- Si substituting for Ti at the (131) twin boundary in C54 TiSi2, substituting on the most compressed Ti site, one antisite atom per 0.73 nm², with a the shortest axis and c the longest: DFT (r2SCAN) (remark: not checked against measurements) solute segregation energy, referenced to a substitutional site in bulk TiSi2 (negative values favour segregation) -0.13 eV